Computed values

PBEsol gives Sc4ZrAg (P4/mmm) (+1.6% biaxial strain in the (001) plane) a volume per atom of 22 Å^3/atom.